Computed values

self-trapped hole center in a-InGaZnO4 (peroxide configuration, q = +2), on atoms within a few Å of an O site at the top of the valence band, originally bonded to Zn at 1.89 Å, Zn at 1.98 Å, Zn at 2.00 Å, Zn at 2.00 Å by r²SCAN (remark: a learned potential made the glass; not checked against measurements, and a related check on crystals missed; a single hole may be bound too weakly; one site in one model; the holes would rather be in the valence band) → effective correlation energy U -0.05 eV